[HLE17] triclinic Ag2CdGeS2Se2 (P1) (remark: doubtful): m_h* (harmonic average over directions) = 0.579 m_e
[DFT-LDA] AlBiSe (P21/m), +2.4% uniaxial strain along [010], other dimensions held: wavenumber of the lowest-lying optical phonon at the Brillouin zone centre (negative if imaginary) = 49.27 cm⁻¹
[hybrid DFT (HSE06)] hexagonal Ni5Pt (P-6m2), ε_biax = +1.5% in the (0001) plane: N(E) within ~0.2 eV of E_F = 0.251 states/eV per atom, spin polarization near E_F = 5.41 %, highest spin moment of any atom = 1.328 Bohr magnetons
[DFT (PBEsol)] cubic Li2O6TeTi (Fm-3m): wavenumber of the lowest-lying optical phonon at the Brillouin zone centre (negative if imaginary) = -209.4 cm⁻¹, orientationally averaged electronic relative permittivity ε_r,∞ = 4.994, strong optical absorption onset E_onset at 10 μm⁻¹ = 3.170 eV, R(589 nm) = 17.67 %, refractive index at 589 nm = 2.450, extinction coefficient at 589 nm = 0.000
[DFT (r2SCAN)] monoclinic BrCl2Cs3H3Rb3 (Cm): largest normal-mode wavenumber at the simulation cell's Brillouin-zone center = 562.7 cm⁻¹, mixing enthalpy with respect to R3m CsRbHCl and R3m CsRbHBr = 1.339 meV/atom
[DFT (PBEsol)] rhombohedral ILaLi2O6 (R-3), under an applied pressure of 8 GPa: theoretical E_gap = 3.2 eV
[DFT (PBEsol)] rhombohedral Sc2SeSi (R-3m): E_f = -1.2 eV per atom
[DFT (r2SCAN)] tetragonal NbNiPt2 (I-4m2): resistivity ρ at 300 K = 18 uOhm cm
[DFT (r2SCAN)] monoclinic Au2Bi2CsK3 (Pm) (remark: doubtful): ε_s = 14
[r2SCAN-L] ScAgZn2 (Fm-3m): cell volume per atom = 17 A^3/atom
[optB88-vdW] monoclinic GeLi4N6SnSr3 (Cm): E_f = -0.7 eV per atom
[hybrid DFT (HSE06)] monoclinic La2Ni2Zn (C2/m): cell volume per atom = 21 A^3/atom